First-principles data

formula & symmetry & case & measured & method & remark & result \\
\hline
Cu₂YBaO₅ & Cmcm & - & - & DFT (r2SCAN) & - & volume 13.4 Å³/atom \\
Nb₂ZnS₄ & Fd-3m & without spin polarization & - & r2SCAN+rVV10 & - & energy of formation -1.04 eV/atom \\
sodium hexafluorocobaltate & R-3 & - & - & r2SCAN+U & - & volume 13.2 Å³/atom \\
ZnRbSb & P-6m2 & - & - & DFT (PBE) & - & calculated band gap 0.27 eV \\
SnMgSr & P6₃mc & - & - & optB86b-vdW & - & energy of formation -0.58 eV/atom \\
NaLaO2 & P3m1 & - & - & DFT (r2SCAN) & - & volume 17.7 Å³/atom \\
Ta₃TiAg₄O₁₂ & R-3 & - & - & DFT (r2SCAN) & - & largest atomic moment 0.17 μB; magnetisation 0.05 T; size of the spin polarisation at Fermi level 100 %; lead of parallel spins over the best other order 2 meV per magnetic atom \\
KAs₃O₄Cl₂ & P1 & - & - & r2SCANh & - & volume 23.2 Å³/atom \\
lithium yttrium borohydride & P-42m & - & - & r2SCAN+rVV10 & - & net moment 0.00 μB/atom \\
TlRbTeBr₆ & F-43m & start: HSE06 & - & GW (G₀W₀@HSE06) & - & calculated band gap 3.25 eV \\
PdK₂Cl₅ & P4/mmm & without spin polarization & - & r2SCAN+rVV10 & - & volume 26.8 Å³/atom \\
VTl₃Se₄ & I-43m & - & - & r2SCAN+rVV10 & - & shear modulus 9 GPa; Young's modulus 24 GPa \\
InPd₂La₂ & P4/mbm & - & - & DFT (PBE) & - & volume 25.2 Å³/atom \\
InPb₂Br₅ & I4/mcm & gap: HSE06, wavelength: 589, thickness: 500 & - & r2SCAN+rVV10 with independent particles and HSE06's gap, where absorption reaches 1 per μm & by direct transitions alone, 0.12 eV above the indirect gap & photon energy at which absorption reaches 1 per μm 3.40 eV \\
tetragonal perovskite Ti₂BiKO₆ & - & - & K0.5Bi0.5TiO3 (alloy, P4mm): optical gap = 3.01 eV (ceramic, direct, UV-visible) & hybrid DFT (HSE06) & - & calculated band gap 3.43 eV \\
CdHg₂As₂ & Fdd2 & - & - & the learned potential PET-MAD, at its own relaxed structure and not DFT's & - & volume in a learned potential, at its own relaxed structure 30.38 Å³ per atom; formation energy in a learned potential, at its own relaxed structures -0.045 eV per atom; energy above rivals in a learned potential, at its own relaxed structures 37 meV per atom \\
FeNa₂SiSe₄ & I-4 & - & - & DFT (r2SCAN) & - & energy of formation -0.82 eV/atom \\
V3Mo3Si2 & R32 & - & - & DFT (r2SCAN) & - & energy of formation -0.52 eV/atom \\
InEu₂N & Cmcm & - & - & DFT (r2SCAN) & - & volume 23.1 Å³/atom \\
Cd₂TlSe₃ & P1 & - & - & r2SCAN+rVV10 & the crystal is unstable & energy given off on taking up O2 3.08 eV per molecule \\
CuBiRa₂Se₄ & Cmc2₁ & - & - & r2SCAN+rVV10 & - & calculated band gap 1.24 eV \\
PbCO3 & R3m & - & - & r2SCAN+rVV10 & - & lowest optical vibration at Γ 94 cm⁻¹; highest vibration at Γ, with the longitudinal shift 1502 cm⁻¹ \\
iron(III) phosphide & P4₂/mmc & - & - & DFT (PBE) & - & calculated band gap 0.00 eV \\
ReLiNF₅ & P-1 & - & - & DFT (r2SCAN) & - & net moment 0.00 μB/atom \\